First-principles data

r²SCAN run on rearranged amorphous InGaZnO4 with OH, then modified by adding 1.7 HCl per nm², recoil ejection of Cl from the surface, kick along the outward normal to the Cl atom, which has 1 Cl-Ga bond to the surface and is outermost, 1.16 nm² cell at 0 K (remark: a learned potential made the glass) finished: bond length d_Cl–Ga to the substrate before the impulse = 2.18 Å, pre-kick Bader charge of the kicked Cl = -0.61 e, average QTAIM charge of the Ga atoms directly bonded to it before the impulse = 1.85 e